{"formula": "cubic diamond (carbon)", "case": "substitutional vanadium dopant, charge 0, spin 1/2, about D2d symmetry, nucleus: V with 12 C at 1.81 to 2.58 Å, part of the defect and with the most spin", "xc": "HSE06", "remark": "not checked against measurements", "CQ(⁵¹V) [MHz]": -6.25, "EFG asymmetry parameter η": 0.00}
{"formula": "ZrCl₄ adsorbed on GaN(101̄0) carrying a single OH on every top-layer Ga and a single H on every top-layer N", "case": "adsorbed without dissociation, 1.01/nm²", "xc": "ωB97M-V//r2SCAN+rVV10", "remark": "not checked against measurements", "ΔE_ads (negative means binding) [eV]": -2.67}
{"formula": "adatom of phosphorus on the (100)-oriented iridium surface", "case": "phosphorus coverage of 1.7 nm⁻², most stable position", "xc": "RPBE on rescaled rev-vdW-DF2 geometries", "remark": "the same calculation in rev-vdW-DF2 missed its lab check on pure metals; the real surface reconstructs, unlike this one; not fully relaxed", "P chemisorption energy (gas ref. PH₃ − 3/2 H₂, exothermic negative) [eV]": -2.62}
{"formula": "SiH₂(OH)-SiH₃ + HF₂⁻ + NH₄⁺ (aqueous Si–Si cleavage, Si cluster model)", "case": "1 M pre-complexed etchant, +3 explicit H2O, associative route", "xc": "DLPNO-CCSD(T)/CBS//B3LYP-D4 plus ωB97M-V/SMD solvation", "remark": "this method missed its lab check; in ωB97M-V/SMD it lies below a neighboring minimum, so is no barrier from that side", "ΔG(TS4) vs. separated reactants (H transfer, 25 °C) [kJ mol⁻¹]": 49.5}
{"formula": "CH₂CC on the (001) face of Al/Cu-terminated η2-CuAl in the b < c < a setting", "xc": "rev-vdW-DF2", "net adsorbate charge (Bader partitioning of the electron density) [e]": -2.22, "adsorbate-induced work function change, one adsorbate per 1.23 nm² [eV]": 0.13, "highest harmonic wavenumber of the adsorbate [cm⁻¹]": 3039}
{"formula": "4H-silicon carbide", "case": "pair made of a vacant silicon site and a vanadium dopant on a silicon site, 4H polytype, charge -1, spin 1, on the hexagonal site of Si and the quasi-cubic site of Si, about Cs symmetry, nucleus: C with 1 V at 1.77 Å and 2 Si at 1.84 Å, 3.41 Å from the atom with the most spin", "xc": "HSE06", "¹³C hyperfine A-tensor eigenvalue closest to zero [MHz]": 1.92, "¹³C hyperfine tensor eigenvalue with the second-largest absolute value [MHz]": 2.49, "¹³C hyperfine tensor eigenvalue with the largest absolute value [MHz]": 14.1, "core-polarization contribution to the ¹³C isotropic hyperfine coupling constant [MHz]": -4.82}
{"formula": "CaF₂(111)", "case": "reaction Ca* + 2 F* + 2 H2(g) → Ca vacancy + CaH2(g) + 2 HF(g) at a top Ca atom (originally bonded to 7 F), cell area 1.52 nm²", "xc": "RPBE//r2SCAN+rVV10", "remark": "r2SCAN+rVV10 missed its lab check on which materials etch", "ΔE_rxn per atom removed (overall reaction) [eV]": 9.21}
{"formula": "adsorbate-free anatase TiO₂(101)", "case": "ordered monolayer of the phosphonic acid C12H24F3O3P (R-PO(OH)2 → RPO3H* + H*, R = 12,12,12-trifluorododecyl, H* on a surface anion), surface density 3.45 molecules per nm², 2 in each cell", "xc": "rev-vdW-DF2", "remark": "this kind of calculation missed its lab check; such tilts were far too large", "average chain tilt angle with respect to the surface normal [degrees]": 53}
{"formula": "amorphous GaZnO_x (Ga/Zn = 1/1)", "case": "O atom (bonded to 2 Ga and 1 Zn; 2.88 Å from the defect) at an O vacancy holding one H (charge +1; as H on metal; the missing O was bonded to 1 Ga and 3 Zn; nearest metals Ga at 1.9 Å, Zn at 2.1 Å, Zn at 2.7 Å, Ga at 2.8 Å and Zn at 3.1 Å)", "xc": "r2SCAN", "remark": "such values missed their lab check; a learned potential made the glass", "C_Q (e²qQ/h) of ¹⁷O [MHz]": 5.78, "EFG asymmetry parameter η": 0.62}
{"formula": "AlN(0001) with 0.75 F per top-layer Al atom", "case": "surface F atom (bonded to Al; 0.1 Å below the adsorbate-free surface's top heavy atom; one of 2 alike) beside intact adsorbed HF, surface coverage 1.00 nm⁻²", "xc": "r2SCAN ΔSCF on r2SCAN+rVV10 geometries", "remark": "its lab check passed, but had no case like this; the slab has an unscreened polarization field; partly dissociated, with a bond stretched by over 18%; the slab's own field lowers the top's lines by roughly 0.55 eV against the substrate's; a bond of the surface opens", "F 1s BE (vs. E_vac of the adsorbate-free surface, one-point calibration to experiment) [eV]": 690.60}
{"formula": "Ti(CH₃)Cl₃ + SiCl₂ → Ti(SiCl₂CH₃)Cl₃ (insertion, gas phase)", "xc": "ωB97X-D3(BJ)", "Ti–C distance in the product (broken bond) [Å]": 3.67, "MBO of the broken Ti–C bond in the product": 0.02, "d(Ti–Si) of the new bond in the product [Å]": 2.50, "Mayer bond order of the product's new titanium–silicon bond": 0.92, "d(Si–C) of the new bond in the product [Å]": 1.85, "Mayer bond order of the product's new silicon–carbon bond": 1.18}
{"formula": "surface reaction CH₂CN_ads → CHCN_ads + H_ads on RuAl(110), Al/Ru termination", "xc": "harmonic transition-state theory on r2SCAN+rVV10//rev-vdW-DF2", "remark": "the same calculation in rev-vdW-DF2 missed its lab check on barriers; the slab's lower magnetic state isn't used", "log10 kf(200 °C) in s⁻¹": 5.3, "log10 kf(300 °C) in s⁻¹": 6.6, "log10 kf(400 °C) in s⁻¹": 7.6, "common logarithm of the rate constant of the back reaction in s⁻¹ per site, at 300 °C and unit coverages": 6.3}
{"formula": "first transition state in the aqueous cleavage of the Si-H bond of SiH2(SiH3)-H (a cluster model of silicon) by OH⁻ with N(CH3)4⁺", "case": "3 further explicit waters, etchant at 1 mol/L, its parts already together, associative path; at this point: Si-O forms", "xc": "ωB97M-V/SMD//B3LYP-D4", "WBI of the Si–H bond to the leaving group": 0.94, "IAO charge on the central Si atom [e]": 0.44, "IAO atomic charge on the departing H atom [e]": -0.16, "forming-bond Si–O Wiberg index": 0.16}
{"formula": "low-cristobalite SiO₂(101) carrying 4.9 single (Q³) SiOH groups per 100 Å²", "case": "reaction O-SiH2(NEt2)* + H2O2 → O-SiH2(OOH)* + HNEt2 (co-reactant's ligand exchange; following O-H* + SiH2(NEt2)2 → O-SiH2(NEt2)* + HNEt2; the grafted Si is bonded to one O of the surface), simulation cell of area 1.63 nm²", "xc": "HSE06-D3(BJ)//r2SCAN+rVV10", "calculated E_gap (thin slab, incl. surface states, before reaction) [eV]": 6.03, "highest occupied level of the slab relative to the vacuum level before the reaction [eV]": -6.91, "lowest unoccupied eigenvalue of the slab prior to the step (E_vac = 0) [eV]": -0.88}
{"formula": "isolated Pd adatom at a close-packed step edge of Nb(110)", "xc": "transition-state theory on r2SCAN+rVV10 with PBEsol's prefactor", "remark": "this method missed its lab check on barriers; the program warned about an electronic state; the slab's magnetism may be an artefact", "hopping rate per path along the step edge, at its foot, at 25 °C [s⁻¹]": 59000, "hopping rate per path along the step edge, at its foot, at 100 °C [s⁻¹]": 1.9e+06, "hopping rate per path along the step edge, at its foot, at 250 °C [s⁻¹]": 1e+08, "hopping rate per path along the step edge, at its foot, at 400 °C [s⁻¹]": 9.5e+08}
{"formula": "beta-silicon nitride", "case": "silicon-aluminum pair (Si_N–Al_Si), N site with 3 Si ligands, mean bond length 1.73 Å, net spin moment 1 μB when the charge is +3 and 0 μB when it is +2, metastable geometry at charge +3", "xc": "r2SCAN", "remark": "it has rearranged away from the named sites; one charge is never the lowest (negative U); one charge would lose its carrier to a band; such barriers missed their lab check, and real ones can be far lower", "classical h⁺ capture barrier (CCD curve crossing, q_initial = +2) [eV]": 0.50}
{"formula": "ditungsten nitride", "sg": "#141", "case": "freestanding 0.39-nm-thick (001)-oriented thin film, 6-atomic-layer film, top and bottom W-terminated, cut placed 0.14 Å above the next N layer, 300 K, current along whichever in-plane ⟨100⟩ axis conducts more", "xc": "r2SCAN", "remark": "not checked against measurements", "ballistic conductance per unit width at E − EF = -0.2 eV [G₀/nm]": 3.54, "ballistic conductance per unit width at E − EF = -0.1 eV [G₀/nm]": 3.44, "ballistic conductance per unit width at E − EF = +0.1 eV [G₀/nm]": 5.23, "ballistic conductance per unit width at E − EF = +0.2 eV [G₀/nm]": 5.80}
{"formula": "bare (001)-oriented monoclinic WO₃ surface", "case": "ordered monolayer of the carboxylic acid C7H5F9O2 (R-COOH → RCOO* + H*, R = 1H,1H,2H,2H-perfluorohexyl, H* on a surface anion)", "xc": "rev-vdW-DF2", "remark": "not checked against measurements; a small difference, which magnifies errors; at one density or more, protons moved, so the layer isn't quite the equation's product", "differential reaction energy per molecule from 1.84 to 3.69 molecules/nm² (negative = favorable) [eV]": -1.8}
{"formula": "isolated Ag atom dissolved in a-SiO₂ (OH:Si = 1:6)", "case": "charge -1 e, most stable site in each amorphous cell, cell-averaged", "xc": "r2SCAN", "remark": "this method missed its lab check; the glass is a bond-switching model", "nearest-neighbour distance from Ag [Å]": 1.62}
{"formula": "polar tetragonal (P4mm) PbTiO₃(001) slab between the (001) faces of two short-circuited iron electrodes", "case": "PbO-terminated film of 17 cation planes, bcc Fe electrodes coherently strained to the film, sharp interfaces, monodomain", "xc": "PBEsol with a finer k-mesh on r2SCAN+rVV10 geometries", "remark": "the same calculation in HSE06 missed its lab check; carriers spilled into the film in r2SCAN+rVV10, so barriers and fields reflect a pinned band edge, not the interface; electrons in the film probably pin an interface's barrier", "n-type Schottky barrier with polarisation pointing away from the interface [eV]": 0.55, "EC − EF at the interface that the polarisation points towards [eV]": -0.02, "Φp (P pointing away from the interface) [eV]": 1.12, "hole injection barrier at the electrode to which the polarization points [eV]": 1.69}
{"formula": "interstitial H in amorphous In-Ga-Zn oxide (In:Ga:Zn = 3:1:2)", "case": "168-atom sample no. 7", "xc": "HSE06 (relaxed in HSE06) + transition-state theory with r2SCAN prefactors", "remark": "a learned potential made the glass; the activation energy is too high, to judge by measurements", "log10 D0 (cm²/s), q = +1, 100–400 °C": -0.7}
{"formula": "monoclinic zirconium oxide", "sg": "#14", "case": "nitrogen dopant on an oxygen site, O site with 3 Zr ligands, mean bond length 2.09 Å, net spin moment 1 μB when the charge is +2 and 0 μB when it is +1, metastable geometry at charge +1", "xc": "r2SCAN", "remark": "it has rearranged away from the named sites; one charge is never the lowest (negative U)", "mass-weighted displacement ΔQ between charge states +2 and +1 [amu^½ Å]": 4.12, "maximum atomic displacement between charge states +2 and +1 [Å]": 0.49}
{"formula": "the aqueous cleavage of the Si-C bond of Si(OH)-CH2 at a corner of the cage Si4(CH2)6, whose other corners bear H (a cluster model of SiC) by water", "case": "3 further explicit waters, in pure water, an alternative to the lowest path found, associative path", "xc": "ωB97M-V/SMD//B3LYP-D4", "remark": "this method missed its lab check", "Gibbs free energy barrier at 25 °C (largest rise from the reactants or any preceding minimum) [kJ mol⁻¹]": 212.9}
{"formula": "SiHCl₃* dissociation into SiCl₃* and H* on Si-terminated NbSi₂(101̄2) with 16.3 preadsorbed F atoms per nm²", "case": "A = 1.53 nm²", "xc": "optB88-vdW//rev-vdW-DF2", "remark": "the same calculation in rev-vdW-DF2 missed its lab check on clean surfaces' barriers; the layer has a lower arrangement that the search missed; the barrier may be too high, as the path starts above the reactants' lowest state; the surface itself rearranges; the layer rearranges into a higher form than its reference, and a lower one may exist; may include a further rebuilding of the surface; the clean surface's value is doubtful", "ΔEa,app (covered − clean), with gas-phase reference states [eV]": 3.43}